Computed values

LAK on r2SCAN geometries run on amorphous InGaZnO4 of low density (5.24 g/cm³), O atom (neighbours Ga at 1.80 Å (which has 3 O), Ga at 1.91 Å (4 O), Zn at 1.96 Å (4 O); 4.36 Å from the defect) at an O vacancy holding one H (charge 0; as H on metal; the missing O was bonded to 2 In and 2 Zn; nearest metals In at 2.0 Å, Zn at 2.2 Å, Zn at 2.2 Å, In at 2.2 Å and Ga at 2.7 Å) (remark: not checked against measurements; a learned potential made the glass; it may ionize in a larger cell; this form is never the stable one in HSE06) finished: isotropic ¹⁷O hyperfine coupling = -52.6 MHz, principal ¹⁷O hyperfine value (smallest in size) = -38.2 MHz, principal ¹⁷O hyperfine value (middle in size) = -38.5 MHz, principal ¹⁷O hyperfine value (largest in size) = -81.0 MHz
LAK on r2SCAN geometries run on amorphous Ga-Zn oxide (Ga:Zn = 2:1), O atom (neighbours Ga at 1.98 Å (which has 4 O), Zn at 2.03 Å (4 O), Zn at 2.09 Å (4 O), Zn at 2.09 Å (4 O); 2.44 Å from the defect) at an O vacancy holding two H (charge +1; as H2; the missing O was bonded to 2 Ga and 2 Zn; nearest metals Ga at 2.2 Å, Ga at 2.3 Å, Zn at 2.3 Å, Zn at 2.4 Å and Zn at 3.4 Å) (remark: not checked against measurements; a learned potential made the glass; this form is never the stable one in HSE06) finished: isotropic ¹⁷O hyperfine coupling = -58.5 MHz, principal ¹⁷O hyperfine value (smallest in size) = -49.9 MHz, principal ¹⁷O hyperfine value (middle in size) = -50.0 MHz, principal ¹⁷O hyperfine value (largest in size) = -75.7 MHz
HSE06 on r2SCAN geometries run on Ga-Zn-O in the amorphous phase (Ga:Zn at. ratio 5:1), O atom (neighbours Ga at 1.81 Å (which has 4 O), Ga at 1.87 Å (3 O), Ga at 2.12 Å (5 O); 3.41 Å from the defect) at an O vacancy holding one H (charge 0; as H on metal; the missing O was bonded to 2 Ga and 2 Zn; nearest metals Zn at 1.8 Å, Ga at 1.9 Å, Ga at 2.0 Å, Zn at 2.2 Å and Ga at 3.3 Å) (remark: not checked against measurements; a learned potential made the glass; it may ionize in a larger cell; this form is never the stable one in HSE06) finished: isotropic ¹⁷O hyperfine coupling = -98.0 MHz, principal ¹⁷O hyperfine value (smallest in size) = -89.0 MHz, principal ¹⁷O hyperfine value (middle in size) = -90.0 MHz, principal ¹⁷O hyperfine value (largest in size) = -114 MHz
HSE06 on r2SCAN geometries run on a-InGaZnO (In:Ga:Zn = 5:1:6), O atom (neighbours In at 2.05 Å (which has 3 O), In at 2.10 Å (6 O), In at 2.19 Å (6 O); 3.58 Å from the defect) at an O vacancy with one H 2.7 Å away (charge 0; as H on metal; the missing O was bonded to 2 In and 2 Zn; the metals nearest to the vacant site are In at 2.0 Å, Zn at 2.0 Å, In at 2.2 Å, Zn at 2.7 Å and Ga at 3.6 Å) (remark: not checked against measurements; a learned potential made the glass; this form is never the stable one in HSE06) finished: isotropic ¹⁷O hyperfine coupling = -36.6 MHz, principal ¹⁷O hyperfine value (smallest in size) = -23.3 MHz, principal ¹⁷O hyperfine value (middle in size) = -23.9 MHz, principal ¹⁷O hyperfine value (largest in size) = -62.6 MHz
HSE06 on r2SCAN geometries run on Ga-Zn-O in the amorphous phase (Ga:Zn at. ratio 1:5), O atom (neighbours Zn at 1.96 Å (which has 3 O), Zn at 1.99 Å (4 O), Zn at 2.00 Å (4 O), Zn at 2.01 Å (4 O); 2.19 Å from the defect) at an O vacancy holding one H (charge 0; as H on metal; the missing O was bonded to 4 Zn; nearest metals Zn at 1.8 Å, Zn at 1.9 Å, Zn at 2.1 Å, Zn at 2.4 Å and Zn at 3.6 Å) (remark: not checked against measurements; a learned potential made the glass; this form is never the stable one in HSE06) finished: isotropic ¹⁷O hyperfine coupling = -79.0 MHz, principal ¹⁷O hyperfine value (smallest in size) = -67.0 MHz, principal ¹⁷O hyperfine value (middle in size) = -68.0 MHz, principal ¹⁷O hyperfine value (largest in size) = -102 MHz
HSE06 on r2SCAN geometries run on a-InGaZnO (In:Ga:Zn = 1:4:1), O atom (neighbours Ga at 1.78 Å (which has 3 O), Zn at 1.94 Å (5 O), Zn at 2.03 Å (5 O); 3.08 Å from the defect) at an O vacancy holding one H (charge 0; as H on metal; the missing O was bonded to 1 In and 2 Ga; nearest metals Ga at 1.7 Å, In at 2.2 Å, Ga at 2.9 Å, Ga at 3.2 Å and Ga at 3.6 Å) (remark: not checked against measurements; a learned potential made the glass; it may ionize in a larger cell; this form is never the stable one in HSE06) finished: isotropic ¹⁷O hyperfine coupling = -42.7 MHz, principal ¹⁷O hyperfine value (smallest in size) = -25.5 MHz, principal ¹⁷O hyperfine value (middle in size) = -25.9 MHz, principal ¹⁷O hyperfine value (largest in size) = -76.8 MHz
r2SCAN run on a-InGaZnO (In:Ga:Zn = 1:3:6), O atom (neighbours Zn at 1.83 Å (which has 2 O), Zn at 1.91 Å (4 O), Zn at 1.96 Å (4 O); 3.29 Å from the defect) at an O vacancy holding one H (charge 0; as H on metal; the missing O was bonded to 2 Ga and 2 Zn; nearest metals Zn at 2.0 Å, Zn at 2.1 Å, Ga at 2.1 Å, Ga at 2.3 Å and Zn at 3.1 Å) (remark: not checked against measurements; a learned potential made the glass; this form is never the stable one in HSE06) finished: isotropic ¹⁷O hyperfine coupling = -26.3 MHz, principal ¹⁷O hyperfine value (smallest in size) = -14.1 MHz, principal ¹⁷O hyperfine value (middle in size) = -14.7 MHz, principal ¹⁷O hyperfine value (largest in size) = -50.1 MHz
r2SCAN run on a-InGaZnO (In:Ga:Zn = 1:1:2), O atom (neighbours Ga at 1.89 Å (which has 4 O), Zn at 2.00 Å (4 O), In at 2.10 Å (5 O), Ga at 2.20 Å (3 O); 3.98 Å from the defect) at an O vacancy holding one H (charge 0; as H on metal; the missing O was bonded to 1 In, 1 Ga and 1 Zn; nearest metals In at 2.0 Å, Zn at 2.2 Å, Ga at 2.4 Å, Zn at 3.1 Å and Zn at 3.2 Å) (remark: not checked against measurements; a learned potential made the glass; it may ionize in a larger cell; this form is never the stable one in HSE06) finished: isotropic ¹⁷O hyperfine coupling = -60.5 MHz, principal ¹⁷O hyperfine value (smallest in size) = -53.8 MHz, principal ¹⁷O hyperfine value (middle in size) = -53.9 MHz, principal ¹⁷O hyperfine value (largest in size) = -73.7 MHz
LAK on r2SCAN geometries run on In-Zn-O in the amorphous phase (In:Zn at. ratio 5:1), O atom (neighbours In at 2.06 Å (which has 4 O), In at 2.12 Å (5 O), In at 2.15 Å (6 O); 2.56 Å from the defect) at an O vacancy with one H 2.3 Å away (charge 0; as H on metal; the missing O was bonded to 3 In; the metals nearest to the vacant site are In at 1.9 Å, In at 2.1 Å, In at 2.2 Å, In at 2.9 Å and In at 3.3 Å) (remark: not checked against measurements; a learned potential made the glass; it may ionize in a larger cell; this form is never the stable one in HSE06) finished: isotropic ¹⁷O hyperfine coupling = -69.0 MHz, principal ¹⁷O hyperfine value (smallest in size) = -53.0 MHz, principal ¹⁷O hyperfine value (middle in size) = -54.0 MHz, principal ¹⁷O hyperfine value (largest in size) = -99.0 MHz
HSE06 on r2SCAN geometries run on Ga-Zn-O in the amorphous phase (Ga:Zn at. ratio 1:1), O atom (neighbours Ga at 1.85 Å (which has 4 O), Ga at 1.90 Å (4 O), Ga at 1.93 Å (3 O); 3.18 Å from the defect) at an O vacancy holding one H (charge 0; as H on metal; the missing O was bonded to 1 Ga and 3 Zn; nearest metals Zn at 1.8 Å, Zn at 1.9 Å, Ga at 1.9 Å, Ga at 2.9 Å and Zn at 3.0 Å) (remark: not checked against measurements; a learned potential made the glass; it may ionize in a larger cell; this form is never the stable one in HSE06) finished: isotropic ¹⁷O hyperfine coupling = -119 MHz, principal ¹⁷O hyperfine value (smallest in size) = -110 MHz, principal ¹⁷O hyperfine value (middle in size) = -111 MHz, principal ¹⁷O hyperfine value (largest in size) = -135 MHz
LAK on r2SCAN geometries run on a-Ga2O3, O atom (neighbours Ga at 1.87 Å (which has 4 O), Ga at 1.88 Å (5 O), Ga at 1.99 Å (4 O); 2.6 Å from the defect) at an O vacancy holding one H (charge 0; as H on metal; the missing O was bonded to 3 Ga; nearest metals Ga at 1.5 Å, Ga at 1.7 Å, Ga at 2.7 Å, Ga at 2.8 Å and Ga at 3.4 Å) (remark: not checked against measurements; a learned potential made the glass; this form is never the stable one in HSE06) finished: isotropic ¹⁷O hyperfine coupling = -72.1 MHz, principal ¹⁷O hyperfine value (smallest in size) = -64.4 MHz, principal ¹⁷O hyperfine value (middle in size) = -64.6 MHz, principal ¹⁷O hyperfine value (largest in size) = -87.3 MHz